{"compound": "Mo3O", "space_group": "P-31c", "system": "pressurized to 3 GPa", "method": "DFT-PBEsol", "density of states within about 0.4 eV of the Fermi level [states/eV per atom]": 0.796}
{"compound": "W2MoVS8", "space_group": "Pmm2", "method": "r2SCAN+rVV10", "density of states within about 0.4 eV of the Fermi level [states/eV per atom]": 0.229}
{"compound": "Hf2Ti6CN3", "space_group": "C2/m", "system": "ε_[100] = -3%, uniaxial", "method": "DFT-r2SCAN", "density of states within about 0.4 eV of the Fermi level [states/eV per atom]": 0.483, "energy relative to the unstrained cell [meV/atom]": 7.971, "uniaxial stress, positive in tension [GPa]": -6.612}
{"compound": "Ti3ReTe8", "space_group": "P-6m2", "system": "pressurized to 0.5 GPa", "method": "rev-vdW-DF2", "density of states within about 0.4 eV of the Fermi level [states/eV per atom]": 0.623}